HSE06+BSE run on ZnMgS2 (space group I-42d, tetragonal) finished: BSE refractive index at 589 nm = 2.347
HSE06+BSE run on WZn3N4 (space group I-42m, tetragonal) finished: BSE refractive index at 589 nm = 2.696
HSE06+BSE run on GaAlN2 (space group P3m1, trigonal), 1 + 1 superlattice finished: BSE refractive index at 589 nm = 2.304
HSE06+BSE run on AlN (space group R3m), +1.6% uniaxial strain along [0001] finished: BSE refractive index at 589 nm = 2.177; vs measured: unstrained AlN (P63mc): refractive index 2.19 (at 589 nm)
HSE06+BSE run on YAlO3 (space group R-3c) finished: BSE refractive index at 589 nm = 2.020; vs measured: YAlO3 (Pnma): refractive index 1.938 (at 589 nm)
HSE06+BSE run on SnBa2O4 (space group Pbam, orthorhombic) finished: BSE refractive index at 589 nm = 2.108
HSE06+BSE run on rhombohedral LaAlO3 (space group R-3c), +1.6% biaxial strain in the (10-10) plane finished: BSE refractive index at 589 nm = 2.157; vs measured: unstrained LaAlO3 (R-3c): refractive index 2 (single crystal, at 611 nm)
HSE06+BSE run on Pb2F2ClBr (space group P4mm, tetragonal) finished: BSE refractive index at 589 nm = 2.466
HSE06+BSE run on Na2HOBr (space group P21/m) finished: BSE refractive index at 589 nm = 1.814
HSE06+BSE run on Be2SSe (space group P-4m2, tetragonal), +0.8% uniaxial strain along [110] finished: BSE refractive index at 589 nm = 2.555
HSE06+BSE run on Al2B3N5 (space group Imm2, orthorhombic), at 9 GPa finished: BSE refractive index at 589 nm = 2.181
HSE06+BSE run on Ba2LuBiO6 (space group Fm-3m) finished: BSE refractive index at 589 nm = 2.228